Computed values

V3Bi2 (space group R-3m) was studied in DFT-LDA, where its energy of formation equals 0.15 eV/atom.

Within vdW-DF-C09, a Ta dopant on a W site (TaW) in NbWSSe3 (space group P3m1) (1 in 4) (remark: doubtful) is found to have a density of states within about 0.4 eV of the Fermi level of 0.488 states/eV per atom.

Within DFT (PBEsol), AlVC2 (space group P63mc) is found to have a calculated widest gap near the Fermi level of 0.568 eV and a calculated gap between filled and empty levels of 0.568 eV.

Zr4CN3 (space group C2/m) was studied in r2SCAN meta-GGA, where its lattice constant a equals 5.661 Å, its lattice constant b equals 3.270 Å, its lattice constant c equals 10.83 Å, its density equals 7.051 g/cm³, its mean distance to the nearest neighbour equals 2.299 Å and its mean distance from Zr to its 6 nearest neighbours equals 2.311 Å.

Within r2SCAN meta-GGA, a NaCdSb(010) slab (space group Pnma) (9.4 Å film) is found to have a surface energy of 0.42 J/m2.

RuC2 (space group Pmmn) was studied in DFT (PBEsol) (remark: without LO-TO splitting), where its top optical phonon equals 1441 cm-1.

ordered Mg0.5Zn0.5S (space group R3m) was studied in DFT (PBEsol), where its volume equals 20.8 Å³/atom.

Within HSE06 hybrid DFT, a BaCdPF(100) slab (space group P4/nmm) (13.1 Å film) is found to have a calculated band gap of 1.81 eV.

an indium(I) iodide(010) slab (space group Cmcm) (6.2 Å film) was studied in r²SCAN+rVV10+SOC, where its surface energy equals 0.21 J/m2.

A neutral missing Se atom (VSe) (site 1 of 2) in Ga4TeSe2S (space group P3m1) (32-atom cell) was studied in PBE+D4, where its calculated gap between filled and empty levels equals 0.000 eV.

AlInGa4P3As3 (space group P1) was studied in DFT (PBEsol), where its density equals 4.598 g/cm³, its mean distance to the nearest neighbour equals 2.401 Å, its lattice constant a equals 6.882 Å, its lattice constant b equals 6.884 Å, its lattice constant c equals 6.887 Å and its mean distance from In to its 4 nearest neighbours equals 2.561 Å.

Within HSE06@PBE, an ordered In0.25Ga0.75P(11-20) slab (space group P3m1) (7.9 Å film) is found to have a calculated smallest direct gap of 2.552 eV.

Pd3PtGe4 (space group Pm) was studied in SevenNet-0 (machine-learned potential), where its shear modulus (Hill average) equals 18.10 GPa, its Young's modulus (Hill average) equals 51.46 GPa, its highest zone-centre vibration of the computed cell equals 192.1 cm⁻¹ and its energy of mixing from PtGe and PdGe in the Pnma structure equals -2.357 meV/atom.

a chalcopyrite copper gallium telluride(110) slab (8.6 Å film) was studied in HSE06 hybrid DFT, where its electron affinity equals 3.67 eV.

Within DFT (PBE), a neutral Ru vacancy (site 4 of 5) in TiTaNb3Ru5 (space group Pm) (30-atom cell) (remark: doubtful: the average over energy may be far from the value at the Fermi level itself, and can even change the other way) is found to have a density of states within about 0.4 eV of the Fermi level of 0.648 states/eV per atom.

Within PET-OMat-S (machine-learned potential), La2CoNi7Zn2 (space group P-6m2) is found to have a volume of 14.8 Å³/atom.